Simulation summary

With LDA, we obtain for Na2CdF6 (Fm-3m) a ΔE$_{f}$ of -2.01 eV/atom.
With SevenNet-l3i5 (machine-learned potential), we obtain for VPt (Cmmm) a ΔE$_{f}$ of -0.56 eV/atom.
With PBEsol, we obtain for ZrRuRhGa (F-43m) a ΔE$_{f}$ of -0.77 eV/atom.
With PBEsol, we obtain for GeSi$_{5}$ (I-4m2) a ΔE$_{f}$ of 0.01 eV/atom.
With LDA, we obtain for TiSnTaS$_{6}$ (P3m1) (remark: doubtful: it includes the strain energy of another functional's geometry) a ΔE$_{f}$ of -0.99 eV/atom.
Calculations on Fr$_{4}$K$_{2}$I$_{5}$Br (C2/m) with r2SCAN+D3(BJ) yield a ΔE$_{f}$ of -1.92 eV/atom.
Calculations on Li$_{3}$Au$_{3}$HF$_{5}$ (Cm) with PBEsol yield a ΔE$_{f}$ of -1.60 eV/atom.
With HSE06, we obtain for TiPdAl$_{5}$ (P4/mmm) (remark: doubtful: it includes the strain energy of another functional's geometry) a ΔE$_{f}$ of -0.53 eV/atom.
With r²SCAN, we obtain for CsICl$_{6}$ (R-3m) a ΔE$_{f}$ of -0.82 eV/atom.
Calculations on Ag$_{4}$Sn$_{2}$Se$_{3}$STe$_{2}$ (P1) with LDA yield a ΔE$_{f}$ of -0.13 eV/atom.
With MS1, we obtain for HfTa2C3 (P-3m1) a ΔE$_{f}$ of -0.48 eV/atom.
Calculations on IrCuAl2 (P-6m2) with r²SCAN yield a ΔE$_{f}$ of -0.39 eV/atom.